Simulation summary

W (110), bare, reaction SiMe2Cl2 → SiC2H6* + Cl* + Cl* (in which further bonds part too; SiMe2Cl2 = dichlorodimethylsilane), surface cell area 1.13 nm² by rev-vdW-DF2//r²SCAN+rVV10 (remark: r2SCAN+rVV10 missed its lab check on barriers) -> activation energy Ea referenced to the adsorbed state 0.38 eV, ΔE‡ relative to the separated reactants -0.31 eV
an O vacancy in amorphous In-Ga-Zn oxide (In:Ga:Zn = 4:1:1), 174-atom sample no. 5 by HSE06 + transition-state theory with r²SCAN prefactors (remark: a learned potential made the glass; not checked against measurements; the highest saddle's energy is only estimated; a lower path may be missing) -> Ea(D) of the defect (q = +2, 100–400 °C) 1.65 eV, log10 of the frequency factor D0 for diffusion in cm²/s, charge +2, 100–400 °C -0.1
pair of neutral K and Sb atoms in vacuum, energies in the center-of-mass system, collision at zero impact parameter, lowest state found by scalar-relativistic PBE0 (remark: not checked against measurements) -> distance of closest approach at 1 eV 2.358 Å, distance of closest approach at 3 eV 2.124 Å, distance of closest approach at 10 eV 1.760 Å, distance of closest approach at 30 eV 1.459 Å, distance of closest approach at 100 eV 1.139 Å, distance of closest approach at 300 eV 0.851 Å
β-Si3N4(0001) with a NH2 coverage of 6.0 nm⁻² and a NH coverage of 6.0 nm⁻², etch step (*N)2(*NH)Si(NH2) + HF(g) → (*N)2SiF(NH2)···*NH2 (HF adding across the Si-N back bond (to *NH)), 1.50 nm² supercell by r²SCAN+rVV10 -> length of the Si–F bond formed in the reaction, in the product geometry 1.75 Å, length of the N–H bond formed in the reaction, in the product geometry 1.04 Å
product complex of the gas-phase protolysis Ru(C2H5)Cp(CO)2 + HI → Ru(C2H5)I(CO)2 + CpH, S = 0 by r²SCAN-D4//ωB97X-D3(BJ) (remark: not checked against measurements) -> enthalpy minus the summed enthalpies of the isolated reactants, all at 298 K 4.0 kJ/mol
amorphous In-Ga-Zn oxide (In:Ga:Zn = 1:1:4), O atom (neighbours Zn at 1.96 Å (which has 4 O), Zn at 2.01 Å (4 O), In at 2.10 Å (5 O), In at 2.23 Å (5 O); 2.5 Å from the defect) at interstitial H (charge 0; as H on metal; nearest metals Zn at 1.8 Å, Zn at 2.0 Å, In at 2.4 Å, Zn at 2.6 Å and In at 3.0 Å) by LAK on r²SCAN geometries (remark: a learned potential made the glass; the structure isn't a minimum in HSE06; this form is never the stable one in HSE06) -> ¹⁷O isotropic hfcc -24.3 MHz, ¹⁷O hyperfine principal value (smallest in magnitude) -13.7 MHz, ¹⁷O HFC tensor principal value of intermediate magnitude -13.8 MHz, ¹⁷O hyperfine principal value (largest in magnitude) -45.3 MHz
reaction (Cp)* → CHCHCHCHCH* on Si-terminated C49-TiSi2(021) (axes a < c < b) by harmonic transition-state theory on r²SCAN+rVV10//rev-vdW-DF2 (remark: the same calculation in rev-vdW-DF2 missed its lab check on barriers) -> log10(kf/s⁻¹) at 200 °C 4.1, log10(kf/s⁻¹) at 300 °C 5.5, log10(kf/s⁻¹) at 400 °C 6.5, 300 °C reverse rate constant, log10(k/s⁻¹) 4.5
SiC in P63mc, No. 186, B substituting for Si at the C-core basal-plane 90° Shockley partial, 4H polytype, Burgers vector 1/3⟨1-100⟩, line along ⟨11-20⟩, glide plane (0001), core structure: glide set, with the double-period reconstruction, one defect per 12.3 Å of line by r2SCAN meta-GGA -> nearest-neighbour distance of B in the bulk, charge state -1 1.76 Å, Löwdin partial charge of B in the bulk for the -1 charge state 0.10 e
hydroxylated rutile SnO2(110), with 4.7 terminal OH and 4.7 bridging OH per nm², reaction O-GaMe2* + H2O → O-GaMe(OH)* + CH4 (co-reactant's ligand exchange; following O-H* + GaMe3 → O-GaMe2* + CH4; the grafted Ga is bonded to one O and one OH of the surface), 1.29 nm² cell by transition-state theory on RPBE//r²SCAN+rVV10 (remark: r2SCAN+rVV10 missed its lab check on barriers; sensitive to the slab's thickness) -> base-10 logarithm of the per-site rate (s⁻¹, per free site) of barrier crossing from the gas at 1 Torr and 100 °C -9.7, base-10 logarithm of the per-site rate (s⁻¹, per free site) of barrier crossing from the gas at 1 Torr and 200 °C -7.0, base-10 logarithm of the per-site rate (s⁻¹, per free site) of barrier crossing from the gas at 1 Torr and 300 °C -5.3, base-10 logarithm of the per-site rate (s⁻¹, per free site) of barrier crossing from the gas at 1 Torr and 400 °C -4.1, log10 of the rate coefficient in s⁻¹ for crossing the barrier out of the adsorbed state at 100 °C -2.8, log10 of the rate coefficient in s⁻¹ for crossing the barrier out of the adsorbed state at 200 °C 0.7
amorphous InGaZnO4 generated with a cooling rate of 3 K/ps, O atom (bonded to 1 In, 1 Ga and 2 Zn; 3.06 Å from the defect) at interstitial H (charge +1; as a hydroxyl; nearest metals In at 2.6 Å, Zn at 2.6 Å, In at 2.6 Å, Ga at 2.7 Å and Zn at 2.9 Å) by r2SCAN meta-GGA (remark: such values missed their lab check; a learned potential made the glass; includes a lasting rearrangement of the glass) -> ¹⁷O NMR quadrupolar coupling parameter C_Q 3.07 MHz, η (EFG) 0.56
thermal ALD cycle Mo(C6H6)2 / purge / HCOOH / purge for Mo on Mo(321), doses: 10 Pa for 2 s then 100 Pa for 10 s, with 5 s purges by a mean-field microkinetic model on r²SCAN+rVV10//rev-vdW-DF2 (worse than guessing on published processes) (remark: this model missed its lab check; every site acts as a step edge in the model; the precursor already loosens a ligand as it lands; the model has no sink for the precursor's carbon, so any that stays limits growth; saturation is unsure, as dense layers rebuild the surface; no growth of Mo, with solid MoC favoured; that may be false, as this functional puts deposition too far uphill) -> net number of Mo atoms deposited per unit area per cycle at 100 °C 0.00 atoms/nm²
hydroxylated monoclinic ZrO2(-111), with 4.5 bridging OH per nm², reaction C4H12NSi* + H2 → C4H13NSi + H* at a full inhibitor layer of bis(dimethylamino)dimethylsilane (bound by SiMe2(NMe2)2 + H* → SiC4H12N* + C2H7N; 2.3 per nm²), 1.33 nm² cell by r²SCAN+rVV10 -> lower bound on ν_imag of the transition state 449 cm^-1, ΔE_ZPE of the transition state with respect to the isolated reactants 0.14 eV
SiH2(NEt2)2 adsorbed on bare NiSi(010), in the setting Pnma, whose b is the shortest axis, associative (non-dissociative) adsorption at 0.44 nm⁻² by r²SCAN+rVV10 (remark: the thin slab distorts; the surface is metastable, as it has a lower form) -> surface deformation energy 0.47 eV, deformation energy of the adsorbate 1.84 eV, ΔE_int of the deformed adsorbate and slab -4.91 eV, nonlocal correlation contribution to the adsorption energy (dispersion) -0.87 eV
gaseous IrCl(OH)⁻, triplet, anion of: chloro(hydroxo)iridium by ωB97M-V//ωB97X-D3(BJ) (remark: the singlet is spin-contaminated, so the true gap is probably about twice this) -> ΔE_elec(singlet − triplet) 0.36 eV
amorphous Al2O3 with 7.2 OH per nm², MoO2Cl2 adsorbed on a full inhibitor layer of iodoethane (bound by EtI + H* → C2H5* + HI; 4.5 per nm²), less one molecule per cell,, 1.11 nm² cell by transition-state theory on HSE06-D3(BJ)//r²SCAN+rVV10 (remark: not checked against measurements; one patch of a glass that a learned potential made; the slab has a lower form; with estimated vibrations) -> Arrhenius Ea for molecular desorption at 400 °C 1.20 eV, log10(k_des/s⁻¹) for molecular desorption at 250 °C 6.2, log10(k_des/s⁻¹) for molecular desorption at 400 °C 8.8, log10(k_des/s⁻¹) for molecular desorption at 550 °C 10.5
the gas-phase reaction Ru(acac)2(CO)2 → Ru(acac)(CO)2 + acac, acac: acetylacetonate by optB88-vdW//PBE0-D3(BJ) (remark: not checked against measurements) -> 298 K enthalpy of reaction 331.5 kJ/mol
pair of neutral C and W atoms in vacuum, for the lowest-energy unrestricted determinant found by scalar-relativistic LDA (remark: unlike r2SCAN's) -> net number of unpaired spins at a separation of 0.6 Å 0.00, net number of unpaired spins at a separation of 0.7 Å 0.00
gas-phase electron-impact dissociative ionization GeH2(NH3) + e⁻ → NH3⁺ + GeH2 + 2e⁻ by r²SCAN-D4//ωB97X-D3(BJ) (remark: not checked against measurements) -> reaction threshold energy from thermochemistry at 0 K 10.96 eV
substitutional tantalum at the Hf site in the 180° polarization domain wall lying on (010) in Pca2_1 HfO2, defect at (0, 0, 0) of the nonpolar prototype cell, charge state +1, one per 53 Å² of a wall that preserves the tetragonal pattern and polar-layer registry and moves with each O staying in its cation tetrahedron by HSE06 on r²SCAN+rVV10 geometries (remark: not checked against measurements) -> clean-wall barrier for an equal wall area 0.254 eV
Ru (0001), bare, reaction Ru(tmm)(CO)3 → C7H5O3Ru* + H* (by C-H scission; Ru(tmm)(CO)3 = tricarbonyl(trimethylenemethane)ruthenium) at a full inhibitor layer of ethanol (bound by EtOH → C2H5O* + ½ H2; 5.7 per nm²), less one molecule per cell,, surface cell area 1.57 nm² by optB88-vdW//r²SCAN+rVV10 (remark: not checked against measurements; the inhibitors move aside, over an unknown barrier) -> ΔE‡ relative to the separated reactants 0.40 eV, activation energy Ea referenced to the adsorbed state 0.93 eV, transition-state destabilization by the inhibitor (positive if raised), inhibited minus uninhibited surface at their respective best sites 3.13 eV
clean AlN(10-10) surface with an adsorbed Ni_5 cluster, no chemical reaction with the support by r²SCAN+rVV10 (remark: this method missed its lab check; the program warned about an electronic state) -> energy of the heaped or upright form less the flat-lying form 0.63 eV
BN in F-43m, No. 216, Ni at an interstitial site (Ni_i), defect density 1e20 cm-3, +2 charge state, 2 unpaired spins, electron-phonon scattering not included by PBEsol (partly with r²SCAN force constants) + T-matrix and Boltzmann transport (remark: the same calculation in r2SCAN missed its lab check on dopants that give free carriers; the defect's scattering is probably a little low; leaves out scattering by the defect's spin or reorientation; rough, as a distortion around the defect is nearly unstable) -> mean inverse phonon lifetime at 3 THz from defect-induced force-constant changes alone 1.8 ns⁻¹, mean inverse phonon lifetime at 4 THz from defect-induced force-constant changes alone 6.9 ns⁻¹, mean inverse phonon lifetime at 6 THz from defect-induced force-constant changes alone 59 ns⁻¹, mean inverse phonon lifetime at 8 THz from defect-induced force-constant changes alone 280 ns⁻¹, mean inverse phonon lifetime at 12 THz from defect-induced force-constant changes alone 210 ns⁻¹, mean inverse phonon lifetime at 16 THz from defect-induced force-constant changes alone 190 ns⁻¹
C6H15NO3 (solvent: water), singlet, protonated at alcohol O ×3; ligand, in any protonation state: triethanolamine by ωB97M-V/SMD//B3LYP-D4 with no outer waters -> intrinsic atomic orbital (IAO) charge of the most negative donor atom -0.67 e, most positive H atomic charge (IAO) 0.411 e
gas-phase reaction Al(CH3CH(CH3)O)Cl2 → Al(CH3CHO)Cl2 + CH3 by RPBE//PBE0-D3(BJ) (remark: not checked against measurements) -> 298 K enthalpy of reaction 307.6 kJ/mol